Simulation summary

At the r²SCAN level, ZnTiNb2O8 (P2) (remark: without LO-TO splitting) shows a highest zone-center phonon of 850 cm⁻¹.
At the r2SCAN+rVV10 level, diindium pentatelluride (In₂Te₅) (C2/m, No. 12) (remark: without LO-TO splitting) shows a highest zone-center phonon of 203 cm⁻¹.
According to r²SCAN, BiGaO₃ (Pnma, No. 62) (remark: has imaginary modes; without LO-TO splitting) has a highest zone-center phonon of 654 cm⁻¹.
According to r2SCAN+U, Fe₃Al₂Si₃O₁₂ (Cc, No. 9) (remark: without LO-TO splitting) has a highest zone-center phonon of 1040 cm⁻¹.
At the r²SCAN level, Au2Ga2SeS3 (C2) (remark: has imaginary modes; without LO-TO splitting) shows a highest zone-center phonon of 377 cm⁻¹.
According to r2SCAN+rVV10, copper aluminum ditelluride (CuAlTe₂) (Pm, No. 6) (remark: without LO-TO splitting) has a highest zone-center phonon of 351 cm⁻¹.
According to r2SCAN+U, KNaMnO₂ (Cccm, No. 66) (remark: without LO-TO splitting) has a highest zone-center phonon of 606 cm⁻¹.
At the r²SCAN level, Ba₂TiOF₆ (Cc, No. 9) (remark: without LO-TO splitting) shows a highest zone-center phonon of 910 cm⁻¹.